Calculated properties

At the r2SCAN+D3(BJ)+SOC level, Au5Zn3 (P4/mmm) (at 10 GPa) shows an electronic DOS in a window of about ±0.2 eV centered on the Fermi energy of 0.217 states/eV per atom.

At the DFT-PBEsol level, Ni$_3$Pt$_2$Mo$_3$Mn$_2$ (P4/mmm, tetragonal) shows an electronic DOS in a window of about ±0.2 eV centered on the Fermi energy of 0.867 states/eV per atom, a spin polarization near the Fermi level of -8.35 %, an arithmetic mean of the Voigt and Reuss shear moduli of 111.1 GPa, an E$_{Hill}$ of 284.4 GPa, an elastic constant C$_{11}$ of 397.8 GPa and an elastic constant C$_{12}$ of 79.84 GPa.

According to DFT-PBEsol, Pt$_6$TaGe (P4/mmm, tetragonal) has a B$_0$ of 250 GPa.

According to DFT-PBEsol, Ta$_4$Li$_3$CsSe$_{12}$ (Im$\bar{3}$, cubic) has a minimum optical phonon frequency ω$_{min}$ at the Γ point (imaginary modes negative) of -139.1 1/cm, a R(589 nm) of 53.39 %, an index of refraction at 589 nm of 3.229, an extinction coefficient k at 589 nm of 3.135, an index of refraction at 193 nm of 2.142 and an extinction coefficient k at 193 nm of 1.351.

At the DFT-PBEsol level, MgNa$_2$SiS$_4$ (I$\bar{4}$2m, tetragonal) shows a directional harmonic mean hole mass ⟨1/m$_h$*⟩⁻¹ of 0.965 mₑ, an arithmetic mean of the Voigt and Reuss shear moduli of 14.26 GPa, an E$_{Hill}$ of 37.68 GPa, an elastic constant C$_{11}$ of 51.14 GPa and an elastic constant C$_{12}$ of 24.93 GPa.

At the HISS level, Al$_3$MgEu (I$\bar{4}$m2, tetragonal) shows a polycrystalline transverse sound velocity of 3.404 km s⁻¹ and a Debye temperature from elastic constants of 393.0 K.

At the DFT-r2SCAN level, Mg4Au3Ge (R-3m) shows a formation energy from the elements of -0.48 eV per atom.

According to DFT (LDA), dicesium manganese tetrachloride (Cs$_2$MnCl$_4$) (I4/mmm, tetragonal) (remark: not the ground state) has an effective mass of electrons of 1.43 mₑ.